[r²SCAN] CaY2As2 (space group P4/mbm): lattice constant a = 7.847 Å, lattice constant c = 3.980 Å, density = 4.984 g/cm³, mean distance to the nearest neighbour = 2.942 Å, shortest distance between two atoms = 2.932 Å